| Compound | Symmetry | Theory | Volume at room temperature from a machine-learned potential including vibrational effects [Å³/atom] |
|---|---|---|---|
| CdNa₂O₂ | No. 33 | a learned potential, at 300 K with vibrations, on a structure that the potential relaxed and DFT didn't | 14.47 |